Calculated properties

* B2 NiGa: r2SCAN+SOC electronic density of states near the Fermi level (within about 0.2 eV) 0.416 states/eV per atom
* CsNbCl3 [P63/mmc], on the lattice of CsVCl3: PBEsol+SOC (remark: doubtful: a missing or small moment may come from starting with too little spin, or none) electronic density of states near the Fermi level (within about 0.2 eV) 1.463 states/eV per atom
* monoclinic Mo$_5$Ni$_2$ [C2/m, No. 12], pressure: 6 GPa: HSE06 electronic density of states near the Fermi level (within about 0.2 eV) 0.525 states/eV per atom
* hexagonal Ta$_3$Ru$_3$GeSi$_2$ [P-62m, No. 189]: optB88-vdW electronic density of states near the Fermi level (within about 0.2 eV) 0.648 states/eV per atom
* tetragonal Zr$_2$TiCu$_3$ [P4/mmm, No. 123]: rev-vdW-DF2 electronic density of states near the Fermi level (within about 0.2 eV) 1.337 states/eV per atom, spin polarization around the Fermi energy 0.78 %, largest local spin magnetic moment μ$_{spin}$ 0.259 μ_B
* tetragonal CoPt$_4$Ni$_3$ [I4/mmm, No. 139], pressure: 3 GPa: PBEsol electronic density of states near the Fermi level (within about 0.2 eV) 1.403 states/eV per atom, spin polarization around the Fermi energy -56.00 %, largest local spin magnetic moment μ$_{spin}$ 1.881 μ_B, magnetocrystalline anisotropy energy (positive for an easy axis) 0.652 meV atom⁻¹, magnetocrystalline anisotropy energy density (positive for an easy axis) 8.214 MJ/m³, element-resolved orbital moment for the most magnetic element 0.079 μ_B
* MnRhCoGe [F-43m], -1% uniaxial strain along [111]: LDA electronic density of states near the Fermi level (within about 0.2 eV) 0.390 states/eV per atom, mean carrier speed at the Fermi energy 4.540 10⁵ m/s, spin polarization around the Fermi energy 30.52 %, largest local spin magnetic moment μ$_{spin}$ 3.252 μ_B, magnetocrystalline anisotropy energy (positive for an easy axis) -0.012 meV atom⁻¹, magnetocrystalline anisotropy energy density (positive for an easy axis) -0.159 MJ/m³
* cubic BaSrMnSbO$_6$ [F-43m, No. 216]: r²SCAN electronic density of states near the Fermi level (within about 0.2 eV) 0.148 states/eV per atom, spin polarization around the Fermi energy 100 %, largest local spin magnetic moment μ$_{spin}$ 3.717 μ_B
* trigonal Zr$_2$Ni$_4$GaSb [P-3m1, No. 164]: r²SCAN electronic density of states near the Fermi level (within about 0.2 eV) 0.506 states/eV per atom
* tetragonal Sc$_4$RuRh [I422, No. 97], pressure: 4 GPa: HSE06 electronic density of states near the Fermi level (within about 0.2 eV) 0.710 states/eV per atom, G$_H$ 25.55 GPa, modulus of elasticity (Hill average) 71.39 GPa, elastic stiffness c11 180.0 GPa, elastic stiffness c12 111.8 GPa, elastic stiffness c13 59.01 GPa
* tetragonal Co$_5$PtCu [I4mm, No. 107]: BEEF-vdW electronic density of states near the Fermi level (within about 0.2 eV) 0.992 states/eV per atom, spin polarization around the Fermi energy -69.35 %, largest local spin magnetic moment μ$_{spin}$ 1.687 μ_B
* hexagonal Hf$_2$S [P6$_3$/mmc, No. 194]: r²SCAN (remark: doubtful) electronic density of states near the Fermi level (within about 0.2 eV) 0.423 states/eV per atom
* trigonal LaTiO$_3$ [P3m1, No. 156], in the LaScO$_3$ lattice: PBEsol electronic density of states near the Fermi level (within about 0.2 eV) 0.536 states/eV per atom, spin polarization around the Fermi energy 91.52 %, largest local spin magnetic moment μ$_{spin}$ 0.846 μ_B [measured: unstrained LaTiO3 (orthorhombic, Pnma): ordered moment 0.45 μB (for Ti, 10 K)]
* cubic TaB [Fm-3m, No. 225]: MS1 electronic density of states near the Fermi level (within about 0.2 eV) 0.176 states/eV per atom, mean carrier speed at the Fermi energy 6.483 10⁵ m/s
* trigonal In$_6$Rh$_2$Pt [P-3m1, No. 164], in the Mg$_6$Rh$_2$Pt lattice: r²SCAN electronic density of states near the Fermi level (within about 0.2 eV) 0.355 states/eV per atom
* tetragonal BaMnNiP$_2$ [I-4m2, No. 119], shear strain of +4.5% between the [001] and [100] directions: WC electronic density of states near the Fermi level (within about 0.2 eV) 0.547 states/eV per atom
* TaPt4Al5 [P4/mmm]: PBEsol electronic density of states near the Fermi level (within about 0.2 eV) 0.432 states/eV per atom
* Ti3Pd5 [P4/mmm], at 20 GPa: HSE12s+SOC electronic density of states near the Fermi level (within about 0.2 eV) 0.463 states/eV per atom
* cubic VFeCoGa [F-43m, No. 216], uniaxial strain ∥ [001]: -0.8%: r²SCAN (remark: doubtful) electronic density of states near the Fermi level (within about 0.2 eV) 0.608 states/eV per atom, mean carrier speed at the Fermi energy 2.040 10⁵ m/s, spin polarization around the Fermi energy 60.67 %, largest local spin magnetic moment μ$_{spin}$ 1.114 μ_B, strain energy E$_s$ 0.277 meV atom⁻¹, uniaxial tensile stress (negative in compression) -0.706 GPa
* rhombohedral Ba$_4$AgAu$_2$Bi [R-3m, No. 166]: r²SCAN electronic density of states near the Fermi level (within about 0.2 eV) 0.603 states/eV per atom
* tetragonal ZrNb$_2$Mn [P4/mmm, No. 123]: r²SCAN electronic density of states near the Fermi level (within about 0.2 eV) 0.909 states/eV per atom, mean carrier speed at the Fermi energy 3.686 10⁵ m/s
* PtVSe₄ [C2/m, no. 12]: N12 electronic density of states near the Fermi level (within about 0.2 eV) 0.438 states/eV per atom, spin polarization around the Fermi energy 62.77 %, largest local spin magnetic moment μ$_{spin}$ 1.232 μ_B
* Ta2PdS6 [C2/m], +3% biaxial strain in the (100) plane: vdW-DF-C09 electronic density of states near the Fermi level (within about 0.2 eV) 0.094 states/eV per atom
* monoclinic Co$_2$NiCu$_2$Al$_5$ [Cm, No. 8], in the Ru$_2$NiCu$_2$Al$_5$ lattice: optB86b-vdW electronic density of states near the Fermi level (within about 0.2 eV) 0.510 states/eV per atom
* CaCo2Pb2 [I4/mmm]: HISS+SOC (remark: doubtful: the cells may be in different spin or electronic states, so their differences needn't come from the stated change) electronic density of states near the Fermi level (within about 0.2 eV) 0.354 states/eV per atom
* trigonal SrPdPO$_6$ [P312, No. 149]: r2SCAN+rVV10 (remark: doubtful: the average over energy may be far from the value at the Fermi level itself, and can even change the other way) electronic density of states near the Fermi level (within about 0.2 eV) 0.578 states/eV per atom
* Fe4CoGa2 [R-3m]: r²SCAN electronic density of states near the Fermi level (within about 0.2 eV) 0.617 states/eV per atom, spin polarization around the Fermi energy -38.77 %, largest local spin magnetic moment μ$_{spin}$ 2.572 μ_B
* trigonal Zr$_3$S$_4$Te$_2$ [P3m1, No. 156], pressure: 3 GPa: MS0 electronic density of states near the Fermi level (within about 0.2 eV) 0.239 states/eV per atom
* orthorhombic Mg$_3$YTe$_4$ [Cmmm, No. 65], +3% biaxial strain in (001), no Poisson relaxation: r²SCAN electronic density of states near the Fermi level (within about 0.2 eV) 0.380 states/eV per atom, strain energy E$_s$ 16.48 meV atom⁻¹, average of the two in-plane principal stresses (tension taken as positive) 3.002 GPa
* tetragonal Sc$_5$Ag$_4$Zn [P4/mmm, No. 123], uniaxial strain ∥ [110]: -3%: r²SCAN electronic density of states near the Fermi level (within about 0.2 eV) 0.725 states/eV per atom, uniaxial tensile stress (negative in compression) -2.816 GPa
* tetragonal Hf$_2$FeIn [P4/mmm, No. 123]: AM05 electronic density of states near the Fermi level (within about 0.2 eV) 0.750 states/eV per atom, mean carrier speed at the Fermi energy 3.147 10⁵ m/s, spin polarization around the Fermi energy 25.91 %, largest local spin magnetic moment μ$_{spin}$ 0.877 μ_B
* NbWMo [C2/m], at 16 GPa: OFR2 (remark: doubtful: the average over energy may be far from the value at the Fermi level itself, and can even change the other way) electronic density of states near the Fermi level (within about 0.2 eV) 0.469 states/eV per atom